Computed values

| formula | space group | case | theory | remark | surface energy [J/m²] | measured |
|---|---|---|---|---|---|---|
| (11-20)-oriented InAlN2 surface | R-3m, rhombohedral | 4.6 Å film | r2SCAN+D4 | - | 2.54 | - |
| (11-20)-oriented HfSiC2 surface | R3m, rhombohedral | 11.5 Å film | DFT-PBEsol | - | 1.48 | - |
| (010)-oriented orthorhombic indium monosulfide surface | Pnnm, orthorhombic | 10.7 Å film | MACE-MPA-0+D3(BJ) (machine-learned potential) | - | 0.85 | - |
| MnRuP2 | Pmc21 | (010) surface, 6.1 Å film | MACE-MPA-0 (machine-learned potential) | - | 2.23 | - |
| (110)-oriented HfTiSi4 surface | F222, orthorhombic | 8.4 Å film | DFT-r2SCAN | - | 2.20 | - |
| (11-20)-oriented wurtzite gallium phosphide surface | - | 9.6 Å film | PBE+D3(BJ) | doubtful: it includes the strain energy of another functional's geometry | 0.93 | GaP (F-43m): surface energy 1.5 J/m² (single crystal, (110) face, indentation bend fracture) |
| PdNiGeSi | Pmc21 | (010) surface, 11.8 Å film | SevenNet-0 (machine-learned potential) | - | 1.38 | - |
| (100)-oriented NbGa3 surface | I4/mmm, tetragonal | 7.7 Å film | DFT-PBEsol | doubtful: it includes the strain energy of another functional's geometry | 1.77 | - |